Formula	System	Method	Remark	Result
amorphous In-Ga-Zn-O (In:Ga:Zn = 1:3:6)	O atom (bonded to 1 In, 1 Ga and 1 Zn; 3.37 Å from the defect) at interstitial H (charge +1; as a hydroxyl; nearest metals Zn at 2.3 Å, Zn at 2.4 Å, Zn at 2.8 Å, Zn at 2.9 Å and In at 2.9 Å)	HSE06 on r2SCAN geometries	such values missed their lab check; a learned potential made the glass	C_Q (e²qQ/h) of ¹⁷O 3.52 MHz
Si(100)-(2×1) slab with one OH at the same end of every dimer in a row and one H at the opposite end	C atom (in a molecule with no bond to the surface; bonded to 3 H and N; one of 2 alike) of intact adsorbed 1,3-dimethylimidazol-2-ylidene, coverage = 0.85/nm2	r2SCAN on r2SCAN+rVV10 geometries	the surface is metastable, as it has a lower form; at best metastable, as a reacted form is lower	ground-state Bader charge of C 0.33 e; final-state partial charge on C from Bader analysis, including the charge of the core hole -0.76 e; increase in the adsorbate's Bader electron population with the core hole (an overestimate of the charge transfer) 0.07; initial-state ΔBE(C 1s) range across like atoms (max − min) 0.19 eV
an O vacancy near the interface of orthorhombic HfO2(100) on amorphous Al2O3	3.9 Å into the amorphous Al2O3 from interface 2, at a site bonded to 3 Al	HSE06	one site in one model; a nearby site is lower; a lower state of another sort isn't counted; includes a wider rearrangement of the stack; not converged with the cell's size; a lower structure may be missing; this method missed its lab check	trap level Et(+2/0) referenced to EV of orthorhombic HfO2 4.10 eV; depth of the (+2/0) trap level below the conduction band edge of orthorhombic HfO2 1.93 eV; thermodynamic transition level ε(+2/0) relative to the valence band maximum of amorphous Al2O3 3.71 eV; Ec − E(+2/0), amorphous Al2O3 1.73 eV
amorphous In-Zn-O with In:Zn = 2:1	O atom (bonded to 3 In and 1 Zn; 3.17 Å from the defect) at interstitial H (charge +1; as a hydroxyl; nearest metals In at 2.6 Å, Zn at 2.6 Å, In at 2.7 Å, In at 2.7 Å and In at 3.0 Å)	HSE06 on r2SCAN geometries	such values missed their lab check; a learned potential made the glass; includes a lasting rearrangement of the glass	C_Q (e²qQ/h) of ¹⁷O 2.59 MHz
bare rutile SnO2(110)	ordered monolayer of the phosphonic acid C11H25O4P (R-PO(OH)2 → RPO3H* + H*, R = 11-hydroxyundecyl, H* on a surface anion), 3.11 molecules per nm², 2 per cell	r2SCAN+rVV10 on rev-vdW-DF2 geometries	this kind of calculation missed its lab check; sensitive to the slab's thickness; such changes were mostly too negative; a proton has passed between the heads, so the equation gives their average form	change in work function after coating, taken as the vacuum-level step with band bending neglected -1.42 eV
a 2-atom Au cluster on TiN(111), with a full layer of F in the places of the next N	lowest form found, unreacted with the surface	r2SCAN+rVV10	this method missed its lab check; the intact adatom is only metastable; an idealized termination	energy gain per atom on clustering of isolated adatoms (positive if clustering is favourable) 0.97 eV; adatom detachment energy (one atom, final state an isolated adatom) 1.95 eV
GaN (hexagonal, P63mc) with 2.78% F occupancy on the N site (1.2×10²¹ cm⁻³)	neutral dopants repeated periodically, r2SCAN lattice constants of the undoped host, site symmetry m (Cs), SOC neglected	HSE06 on r2SCAN geometries	not checked against measurements	calculated Eg (undoped host) 3.199 eV
Wulff-shaped particle of rock salt (Fm-3m) ZnO	water chemical potential of -1.0 eV referenced to the isolated H2O molecule at 0 K, from bulk and surface energies alone	r2SCAN on r2SCAN+rVV10 geometries	the same calculation in r2SCAN+rVV10 missed its lab check; rough under about 2 nm	equivalent sphere diameter below which it is more stable than the wurtzite (P63mc) phase (at that phase's density) 0.50 nm